First-principles data

crystal, space group, system, method, remark, result, observed
AlAs2B (11-20), "R3m, rhombohedral", 7.4 Å slab, HSE, -, E_vac − E_CBM 4.15 eV, -
diamond-cubic Ge, Fd-3m, "(110) surface, 10.1 Å film, hydrogen-capped", MACE-MPA-0 (machine-learned potential), -, γ (relative to bulk and molecular H2) 0.346 J/m², -
potassium (110), "Im-3m, cubic", 11.2 Å slab, GGA-PBE, -, calculated band gap 0.00 eV, "bulk K (bcc, Im-3m): band gap 0 eV (a metal, no gap)"
olivine lithium manganese arsenate, -, -, CHGNet 0.3.0 (machine-learned potential), not the ground state, mean atomic volume 12.1 Å³/atom, -
CCs2GeS, "P-6m2, hexagonal", -, GGA-PBEsol, -, frequency of the lowest Γ-point optical mode (negative values denote imaginary frequencies) -27.63 cm^-1, -
Al5As2P2Sb (010), "Imm2, orthorhombic", 6.0 Å slab, HSE, -, ionisation energy 5.27 eV, -
orthorhombic silicon phosphide, "Cmc21, orthorhombic", "nanosheet, 2 monolayers", PBE+D3(BJ), -, ⟨dNN⟩ 2.264 Å; thickness between the outermost atoms 11.37 Å; average layer spacing d_avg 6.643 Å, -
AgCo2Cu (110), "P4mm, tetragonal", 7.6 Å slab, GGA-PBE, -, ⟨dNN⟩ 2.449 Å; vertical distance between the film's topmost and bottommost nuclei 6.199 Å; shortest nearest-neighbor distance 2.281 Å, -